DFT results

RPBE//rev-vdW-DF2 run on O adatom on Ru(0001) precovered with 10.1 O atoms per nm², surface cell area 1.59 nm² (remark: the same calculation in rev-vdW-DF2 missed its lab check on clean surfaces) finished: reaction energy of formation from gaseous H2O and gaseous H2 = 0.60 eV
r2SCAN+rVV10//rev-vdW-DF2 run on atomic O adsorbed on Mo(110) precovered with 5.3 Cl per nm², 1.12 nm² cell (remark: the same calculation in rev-vdW-DF2 missed its lab check on clean surfaces) finished: reaction energy of formation from gaseous H2O and gaseous H2 = -1.53 eV, adsorption energy difference from the bare surface (positive if weaker) = 0.39 eV